First-principles data

| compound | system | functional | remark | elastic momentum-transfer cross section Q<sub>m</sub> at 100 eV [Å²] | elastic momentum-transfer cross section Q<sub>m</sub> at 300 eV [Å²] | elastic momentum-transfer cross section Q<sub>m</sub> at 1000 eV [Å²] | elastic momentum-transfer cross section Q<sub>m</sub> at 3000 eV [Å²] |
|---|---|---|---|---|---|---|---|
| an isolated pair of neutral Fe and Pd atoms | lowest electronic state found, classical scattering by the repulsive part of the potential, by centre-of-mass energy | scalar-relativistic MP2 | not checked against measurements; less sure, as one determinant describes the pair poorly; far from CCSD(T), as second order isn't enough | 3.80 | 2.43 | 1.38 | 0.747 |